First-principles data

Tricarbonyl(trimethylenemethane)ruthenium adsorbed on a full inhibitor layer of 2,2,6,6-tetramethyl-3,5-heptanedione (enol) (bound by Hthd + NH2* → C11H19O2* + NH3; 1.7 per nm²) on a-Si₃N₄ slab terminated by NH₂ (4.3 nm⁻²) and NH (4.3 nm⁻²) (1.16 nm² cell, gas at 10 Pa) was studied in transition-state theory on optB88-vdW//r2SCAN+rVV10 (remark: not checked against measurements; one patch of a glass that a learned potential made; the slab has a lower form; with estimated vibrations), where its log10 θeq of the intact molecule at 250 °C, neglecting reactions equals -7.9.

RuO4 adsorbed on a full inhibitor layer of methanesulfonic acid (bound by MeSO3H + OH* → CH3SO3* + H2O; 3.4 per nm²) on OH-terminated amorphous SiO₂ (4.1 OH nm⁻²) (1.45 nm² cell, gas at 10 Pa) was studied in transition-state theory on optB88-vdW//r2SCAN+rVV10 (remark: not checked against measurements; one patch of a glass that a learned potential made; the slab has a lower form; with estimated vibrations), where its log10 θeq of the intact molecule at 250 °C, neglecting reactions equals -6.6.